First-principles data

Within PBEsol+SOC, BaLaFeAsO$_6$ (Cm) is found to have a net magnetic moment of 0.4 μB/atom.